Calculated properties

compound; space group; case; functional; remark; result
V_N–Cl complex near the Si3N4/polar Al0.25Ga0.75N interface; -; 1.4 Å into the Al0.25Ga0.75N from interface 1, the metal face, (0001), of Al0.25Ga0.75N against Si3N4; r2SCAN; "one site in one model; not checked against measurements"; "binding energy (positive if bound) relative to a free Cl atom (charge +2 before and after) 3.67 eV; binding energy (positive if bound) relative to a free Cl atom (Fermi level at the VBM of Al0.25Ga0.75N) 3.54 eV; binding energy (positive if bound) relative to a free Cl atom (Fermi level at mid-gap of Al0.25Ga0.75N) 2.26 eV; binding energy (positive if bound) relative to a free Cl atom (Fermi level at the CBM of Al0.25Ga0.75N) 0.51 eV"
rutile (TiO2); -; osmium dopant on a titanium site, net spin 1 μB at charge +3 and 2 μB at charge +2; HSE06; depends on the cell's size; "transition level above valence band (+3/+2) 1.19 eV; transition level below conduction band (+3/+2) 2.23 eV"
the gas-phase ligand exchange Ni(CH2CHCH2)Cp + In(CH3)3 → Ni(CH3)Cp + In(CH2CHCH2)(CH3)2; -; -; PW6B95-D3(BJ)//ωB97X-D3(BJ); not checked against measurements; reaction enthalpy at 298 K 103.8 kJ/mol
Pbcn HfO2 (101) slab in vacuum (8 cation layers); -; indexed on a 4.9 × 5.7 × 5.2 Å cell, with 2 H2O taken up on each face per 41 Å² cell; PBEsol on r²SCAN+rVV10 geometries; the same calculation in r2SCAN+rVV10 missed its lab check; surface energy (mean of both faces, relative to the crystal and free H2O at 0 K) 0.29 J/m2
polar orthorhombic (Pca21) ZrO2 with Mg on 6.25% of the cation sites and compensating vacancies on 3.12% of the O sites; -; clamped to the polar phase's (111) plane at +2% biaxial strain, in its own lowest orientation, one quasi-random Zr30Mg2O62 cell; r²SCAN+rVV10; "not checked against measurements; the best-oriented polar phase is strongly distorted"; theoretical band gap (counting any defect levels) 4.23 eV
gas-phase ligand-exchange reaction InCl3 + BBr3 → InBrCl2 + BBr2Cl; -; -; PW6B95-D3(BJ)//ωB97X-D3(BJ); not checked against measurements; transition-state enthalpy at 298 K (relative to the separated reactants, singlet path, step 1 of 2) -20.4 kJ/mol
theta-Al2O3; -; vacancy-hafnium pair (V_Al–Hf_Al), charge -1, spin 1/2, on the Al site with 4 O at a mean 1.77 Å and the Al site with 6 O at a mean 1.93 Å, about Cs symmetry, nucleus: Al with 6 O at 1.80 to 2.08 Å, part of the defect, 6.32 Å from the atom with the most spin; r²SCAN on HSE06 geometries; -; "quadrupole coupling eQVzz/h of ²⁷Al -10.6 MHz; net spin on the atom (in its Voronoi cell) 0.000 electrons"
amorphous LaAlO3; -; reaction Al-O + H2O → Al-OH + H-O of one molecule with one Al-O bond, at one 1.75 Å bond picked as typical, with the attacked Al bonded to 4 O, and the leaving O to 2 Al and 2 La at angles of 85°, 121° and 126° to the bond, before the molecule comes; r²SCAN+rVV10; a learned potential made the glass; "Bader charge of the attacked Al 2.47 e; Bader charge of the leaving O -1.63 e"
Ti2CN; I41/amd; chlorine interstitial, another low site, Cl takes a site of N and pushes that atom out, Cl next to 6 Ti and 7 C and 4 N, one N atom moved from its own site to a site of C, host C displaced off the lattice sites, 0.03 Å from the nearest ideal N site; r2SCAN; -; "shortest Cl-Ti distance 2.37 Å; shortest Cl-C distance 2.61 Å; shortest Cl-N distance 3.01 Å; distance of Cl from the nearest vacated C site 3.0 Å"
Mg3CdTe4; P-43m; boron dopant on a tellurium site, an ordered alloy; HSE06; -; "distance from the B atom to its nearest neighbour, Te (charge +5) 2.19 Å; displacement of the B atom from the lattice site (charge +5) 3.34 Å; distance from the B atom to its nearest neighbour, Te (charge +4) 2.28 Å; displacement of the B atom from the lattice site (charge +4) 2.95 Å; distance from the B atom to its nearest neighbour, Te (charge +3) 2.20 Å; displacement of the B atom from the lattice site (charge +3) 2.89 Å"
SiCl3I adsorbed on Si-terminated Mo5Si3(110); -; -; rev-vdW-DF2; this method missed its lab check; "adsorption energy (negative if bound) -0.64 eV; formation energy (against HCl(g), SiH4(g), HI(g) and H2(g)) -3.64 eV"
elementary step MoCl4* + Si* ⟶ MoCl3* + SiCl* on Si-precovered Mo(321) at 5.4 Si per nm²; -; 1.11 nm² cell; RPBE//rev-vdW-DF2; it may split as it lands; activation barrier from the separately adsorbed reactants 0.20 eV
RuSi; Pm-3m; Ga on Ru's site; r2SCAN; -; "Bader charge of Ga 0.33 e; magnetic moment of Ga 0 μB; relaxation volume 4.5 Å³; shortest Ga-Si distance 2.59 Å; shortest Ga-Ru distance 2.89 Å"
amorphous InGaZnO4 surface carrying 6.9 × 10¹⁴ OH/cm²; -; band of the scissor of CH2 bonded to C and Zn (one mode per cell) at the reacting site after the step O-H* + ZnEt2 → O-ZnEt* + C2H6, 1.2 nm² cell; r²SCAN+rVV10; "such values missed their lab check in r2SCAN+rVV10; one small patch, and a learned potential made the glass; noisy force constants; the product may have lower forms"; harmonic wavenumber 1445 cm-1
non-crystalline La2Si2O7; -; reaction La-O + NH3 → La-NH2 + H-O of one molecule with one La-O bond, mean over 3 typical bonds; r²SCAN+rVV10; "barely checked against measurements; a learned potential made the glass; probably about 0.2 eV too low, to judge by coupled cluster on molecules; the search is unsure in glasses with a metal; at some sites the attacked bond doesn't fully break; a higher saddle may lie on the way; at some sites it includes a lasting rearrangement of the glass; at some sites a higher saddle may lie on the way"; transition-state energy (relative to the free gas and the empty glass) 1.56 eV
a-InGaO (In:Ga = 2:1); -; Ga atom (bonded to 4 O at 1.81 to 1.90 Å), defect-free, quenched sample 6; r²SCAN with semicore states; "such values missed their lab check; a learned potential made the glass"; quadrupole coupling C_Q of ⁷¹Ga 21.1 MHz